First-principles data

crystal	system	method	remark	vertical optical ionization energy, hole to the valence band, initial charge state 0 [eV]
monoclinic HfO2	H–Sr defect pair (H_i–Sr_Hf), total magnetic moment 1 μB for q = 0 and 0 μB for q = -1	r2SCAN	one charge is never the lowest (negative U); the host also self-traps holes; such energies were too low in their lab check	1.69